Crystal & Space group & System & Theory & Remark & Most stable charge state (at the core, Fermi level at mid-gap) [e] & Most stable charge state (in the bulk, Fermi level at mid-gap) [e] \\
\hline
SiC & F-43m & Ge on Si's site at the Si core of the Lomer edge dislocation, Burgers vector 1/2⟨110⟩, line along ⟨110⟩, glide plane (001), core structure: 5/7 ring, one defect per 12.3 Å of line & HSE06 on r²SCAN geometries & not checked against measurements; the crystal between the cell's cores is strongly sheared & 0.00 & 0.00 \\